Calculated properties

Crystal  Space group  Method  Mean electron mass [electron masses]
Al1 In1 O6 Sc2  Cm, no. 8  GGA-PBEsol  0.49